Simulation summary

vacant O site in a stack of (010)-oriented monoclinic HfO2 between TiN(001) contacts with 7.5×10¹⁴ more O atoms per cm², 7.1 Å from the electrode's outer plane at interface 1, in the monoclinic HfO2, at a site bonded to 4 Hf, 9.4×10¹³ per cm²
functional: HSE06 hybrid DFT
remark: one site in one model; only metastable here; a lone defect's would differ; not checked against measurements
E_f(EF,electrode) relative to molecular O2: 5.97 eV
gettering energy of this site's O into the electrode on an inner N site, the N moving towards the interface or into it (negative if exothermic): 5.40 eV
ΔE(O at this site + existing V_N in electrode → O on the N site), negative if downhill: 1.23 eV
O transfer energy from this site to the nearer interface (negative = favourable): 3.70 eV

Cl_N in an amorphous HfO2/amorphous SiO2 stack between TiN(001) electrodes with 1.7 excess O per nm², in the electrode's outer plane at interface 1 (with the amorphous HfO2), at a site bonded to 5 Ti, 8.6×10¹³ per cm²
functional: LAK
remark: one site in one model; not checked against measurements
formation energy at the Fermi energy of the electrode, using Cl2 and N2 molecules as chemical potential references: 2.30 eV